compound, symmetry, case, method, remark, result
surface reaction SiBr₂N(CH₃)₂(ad) → N(CH₃)₂(ad) + SiBr₂(ad) on Si-terminated MoSi₂(101̄1) (hexagonal phase), -, -, harmonic transition-state theory on rev-vdW-DF2, "this method missed its lab check on barriers; the saddle has no imaginary mode on a rigid slab; the barrier may be too low, as DFT didn't follow the whole path", "log₁₀ of the forward rate constant kf (s⁻¹) at 200 °C 8.9; log₁₀ of the forward rate constant kf (s⁻¹) at 300 °C 9.7; log₁₀ of the forward rate constant kf (s⁻¹) at 400 °C 10.3; log10 of the reverse rate coefficient in s⁻¹ per surface site at 300 °C, for unit coverages of the reacting species 6.6"
CH2 adsorbed on Al-terminated θ-CuAl2(001) precovered with 4.1 CH3 per nm², -, 1.46 nm² cell, rev-vdW-DF2, this method missed its lab check on clean surfaces; the surface itself rearranges, reaction energy of formation from gaseous CH₄ and gaseous H₂ 0.16 eV; adsorption energy penalty vs. the clean surface (positive = weaker binding) -0.09 eV
the gas-phase dissociation Sn(NMe2)4 → Sn(NMe2)3 + NMe2, -, -, r2SCAN-D4//ωB97X-D3(BJ), not checked against measurements, energy required to break the bond at T = 0 K 1.87 eV
gaseous Ti(vinyl)(OMe)3, -, -, PBE0-D3(BJ), -, molecular dipole 1.97 D; E(HOMO) -7.27 eV; calculated ε_LUMO − ε_HOMO 6.30 eV; zero-point vibrational correction 436.4 kJ/mol; S°(298 K) 519 J/(mol K); harmonic wavenumber of the strongest infrared band 1202 cm-1
Rh, Fm-3m, "free-standing 0.66 nm thick (111) film, 3 atomic layers, with 8 F atoms/nm² adsorbed in an ordered layer on the top face", PBEsol on rescaled r2SCAN geometries, this method missed its lab check on elements' work functions, WF (avg. of top and bottom faces) 5.87 eV
"aqueous conversion of [Mg(NO3)(H2O)5]⁺ (octahedral, singlet, ligand bound by 1 O) to [Mg(NO3)(H2O)4]⁺ (octahedral, singlet, ligand bound by 2 O)", -, "balanced by liquid water; ligand, in any protonation state: nitrate", ωB97M-V/SMD//B3LYP-D4 with no outer waters, not checked against measurements, standard Gibbs free energy change at 25 °C 2.6 kJ/mol
amorphous In-Ga-Zn oxide (In:Ga:Zn = 4:2:3), -, "In atom (with a share of the trapped electrons; neighbours O at 2.11, 2.12, 2.17 and 2.20 Å; nearest metal Zn at 2.60 Å; 2.17 Å from the defect) at an O vacancy holding one H (charge -1; as H on metal; the missing O was bonded to 1 In, 1 Ga and 2 Zn; nearest metals Zn at 1.6 Å, In at 2.0 Å, In at 2.2 Å, Zn at 2.3 Å and Ga at 3.0 Å)", HSE06 ΔSCF on r2SCAN geometries, "not checked against measurements; a learned potential made the glass; it may ionize in a larger cell; metals trap two of the electrons, and in HSE06 such forms are almost never as stable as charge +1; without the cell's charged background, about 0.2 eV higher per unit of positive charge", In 3d binding energy relative to the average for indium in the defect-free film -0.09 eV
the reaction SiH2I* → SiH2* + I* on Si-terminated NiSi2(111), -, -, harmonic transition-state theory on r2SCAN+rVV10//rev-vdW-DF2, "the same calculation in rev-vdW-DF2 missed its lab check on barriers; no saddle, as the path falls straight to the products", "log₁₀ of the forward rate constant kf (s⁻¹) at 200 °C 6.8; log₁₀ of the forward rate constant kf (s⁻¹) at 300 °C 7.7; log₁₀ of the forward rate constant kf (s⁻¹) at 400 °C 8.4; log10 of the reverse rate coefficient in s⁻¹ per surface site at 300 °C, for unit coverages of the reacting species 6.1"
tetragonal P42/nmc HfO₂ with Sn substituting 12.5% of the cations, -, "stress-free, one quasi-random Hf28Sn4O64 cell", HSE06 on r2SCAN+rVV10 geometries, "not checked against measurements; the tetragonal cell is distorted, and is tetragonal only on average", "shift of the highest occupied level from its position in the polar Pca2_1 phase, using anion alignment 0.00 eV; CBM position referenced to the CBM of the polar Pca21 phase, using anion alignment 0.04 eV"
a bilayer of WSSe (Se-W-S from the bottom) on MoSSe (S-Mo-Se from the bottom) in AbA CbC stacking, -, "sites lettered from the bottom, anions in capitals, strained to a common lattice", r2SCAN+rVV10, not checked against measurements, "Ev(Γ) vs. top-surface vacuum level -5.925 eV; wavefunction weight on layer 1 from the bottom at the valence band edge Ev 30 %; wavefunction weight on layer 2 from the bottom at the valence band edge Ev 70 %; E_CBM at K w.r.t. the vacuum above the top surface -4.523 eV; layer-resolved CBM weight (layer 1, numbered bottom to top) 100 %; layer-resolved CBM weight (layer 2, numbered bottom to top) 0.00 %"
excess oxygen atom in a-MoN, -, "in one cell, at the most stable site, with nearby atoms Mo 2.07, Mo 2.07, Mo 2.15, Mo 2.22 Å away", r²SCAN, a learned potential made the glass, Bader atomic charge q(O) -1.14 e; approximate partial volume of O 2.4 Å^3; maximum host-atom displacement (Mo atom) 0.26 Å
the gas-phase dissociation ScH(OMe)2 → ScH(OMe) + OCH3, -, -, CCSD(T)//ωB97X-D3(BJ), not checked against measurements, energy required to break the bond at T = 0 K 5.29 eV
monoclinic HfO₂, #14, "N–Si defect pair (N_O–Si_Hf), in its lowest form at each charge", HSE, not checked against measurements, "relaxation volume in charge state +3 with the Fermi level at the valence band maximum -1.7 Å^3; V_rel (q = +3, EF = CBM) -1.5 Å^3; formation energy shift per percent of tensile biaxial (001) strain, q = +3, at EF = EV -25 meV/%; formation energy change per unit tensile strain under [100] uniaxial stress, q = +3, EF at the valence band maximum -1 meV/%"
interstitial H near the interface of monoclinic HfO2(001) on amorphous SiO2, -, "5.6 Å into the monoclinic HfO2 from interface 2, bonded to 1 O at charge +1, bonded to 3 Hf at charge -1", HSE, "one site in one model; the H stays a proton, with its electrons on the stack's own atoms; its depth differs with its charge; this method missed its lab check", defect effective U parameter centered on charge state 0 -2.83 eV
the reaction CH2C(O)O* → CH2* + CO2* on Ru(0001), -, -, RPBE//rev-vdW-DF2, -, reaction barrier measured from the adsorbed reactant 1.03 eV
non-crystalline In–Ga–Zn oxide with [In]:[Ga]:[Zn] = 3:1:2, -, "In atom (neighbours O at 2.18, 2.19, 2.20, 2.26 and 2.38 Å; H at 1.79 Å; nearest metal Zn at 3.04 Å; 1.79 Å from the defect) at an O vacancy holding one H (charge +1; as H on metal; the missing O was bonded to 3 In; nearest metals In at 2.0 Å, In at 2.3 Å, In at 2.5 Å, Zn at 3.6 Å and In at 3.7 Å)", r²SCAN, "not checked against measurements; a learned potential made the glass; without the cell's charged background, about 0.2 eV higher per unit of positive charge; with the core hole its sign may differ", "In 1s binding energy shift in the initial-state approximation, relative to the In mean in the pristine film -0.04 eV; In 1s binding energy shift in the initial-state approximation, relative to the same atom without the defect 0.23 eV"
pristine RuAl (110) facet, -, "surface Al atom (bonded to 6 Ru and 3 Al, and to S of the adsorbate; level with the adsorbate-free surface's top heavy atom) beside intact adsorbed COS, coverage 1.00 per nm²", PBEsol ΔSCF on r2SCAN+rVV10 geometries, "its lab check passed, but had no case like this; at best metastable, as a reacted form is lower", XPS chemical shift of Al 2p3/2 from the substrate component 0.52 eV
Br/Ir(111) with 7.9 Br atoms nm⁻² adsorbed on the originally clean surface, -, 0.76 nm² cell, r2SCAN+rVV10, from a provisional projection, "average Br-Ir ICOHP for added Br at an fcc hollow site bonded to 3 Ir -2.00 eV; average ICOBI(Br–Ir) (added Br at fcc site, bound to 3 Ir) 0.32"
gas-phase dissociation Hf(NMe2)(OEt) → Hf(NMe2) + OEt, -, -, r2SCAN-D4//ωB97X-D3(BJ), not checked against measurements; a structure keeps a stray imaginary mode, energy required to break the bond at T = 0 K 4.85 eV
non-crystalline In–Ga–Zn oxide with [In]:[Ga]:[Zn] = 2:1:2, -, "O atom (bonded to 1 In, 1 Ga and 1 Zn at 1.82 to 2.09 Å), defect-free, quenched sample 4", LAK on r2SCAN geometries, such values missed their lab check; a learned potential made the glass, C_Q (e²qQ/h) of ¹⁷O 4.34 MHz
"hydroxylated monoclinic ZrO2(-111), with 4.5 bridging OH per nm², after replacing 4.5 OH per nm² by F", -, 1.33 nm² cell, r2SCAN+rVV10, -, average Bader charge on added F atoms coordinated to 2 Zr -0.77 e; mean F-Zr bond length for added F bonded to 2 Zr 2.154 Å
interstitial O at the metastable form of the coincidence interface of Si-terminated NiSi2(111) with O-terminated α-quartz SiO2(0001), -, "one solute atom per 0.88 nm², matched at 7:4 surface cells, rotated by 19.1°, SiO2 strained by 2.4% and 2.4%", r²SCAN, "this method missed its lab check; an idealized interface, with no sites tried inside the SiO2; the partner has distorted; the clean interface may be only metastable; the conductor would break within itself first; the fracture surfaces are metastable; the bare oxygen-rich face may have a lower form", "Rice-Wang change in cleavage work per impurity atom (negative when embrittling), impurity left on the NiSi₂ side of the cleaved interface 0.22 eV; change in work of separation per unit area, solute on the NiSi₂ fracture surface 0.04 J m-2"
tungstenite (S₂W), #194, Ni replacing W (Ni_W), r2SCAN+rVV10 with HSE06 band edges, this method missed its lab check, upper limit of the stable charge-state range 0.00 e
Si on C's site near the interface of SiO2 on the polar faces of 4H-SiC, -, "5.8 Å into the 4H-SiC from interface 2, the C face, (000-1), of 4H-SiC against SiO2, at a site bonded to 4 Si", r²SCAN, one site in one model; shallow levels aren't counted, trap charge state in equilibrium with EF at Ev of 4H-SiC 1 e; equilibrium charge state at EF = EC in 4H-SiC 0.00 e